| Formula | Space group | Theory | Remark | Enthalpy of formation [eV per atom] |
|---|---|---|---|---|
| ScBSb2 | Amm2 | r²SCAN | doubtful: it includes the strain energy of another functional's geometry | 0.09 |
| Y₂Bi₂AsCl | No. 156 | r2SCAN+D3(BJ) | - | -0.84 |
| Mg-Eu-Ga-Sn compound Mg₃Eu₄Ga₂Sn₃ | No. 194 | PBE+U | - | -0.34 |
| ordered Ta₀.₂₅Nb₀.₇₅Co₃ | No. 25 | LDA | doubtful: it includes the strain energy of another functional's geometry | -0.27 |
| InGaPSb | I-4m2 | GGA-PBE | - | -0.15 |
| Ni-Ag-In-Bi compound Ni₃AgInBi | No. 156 | GGA-PBEsol | - | 0.05 |
| cesium zinc chloride Cs₃ZnCl₅ | No. 140 | LDA | doubtful: it includes the strain energy of another functional's geometry | -2.10 |
| indium lithium selenide InLiSe | No. 123 | WC | - | -0.49 |
| H-phase Ti₂SC | - | GGA-PBEsol | - | -1.39 |
| yttrium scandium aluminum nitride YSc₂Al₃N₆ | No. 8 | GGA-PBEsol | - | -1.54 |
| ordered Ba₀.₅Sr₀.₅ZrO₃ | No. 160 | LDA | - | -3.63 |
| sodium manganese iron oxide Na₄MnFe₃O₈ | No. 10 | PBE+U | - | -1.85 |